Computed values

According to r2SCAN+U+rVV10 fit to orders, Monte Carlo, rhombohedral Cr4F12K3 (space group R-3) (transition: Curie) has a T_C from J_ij fitted to energies of spin configurations of 180 K.
At the HSE level, orthorhombic calcium silicon nitride (space group Pna21) shows a formation energy from the elements of -1.28 eV atom⁻¹.
At the HSE level, tetragonal BeCN2 (space group I-4m2) shows a magnetization M of 0.00 μB/atom.
At the r²SCAN level, LuPtBe (space group P63/mmc) shows a bulk modulus B_0 of 119 GPa.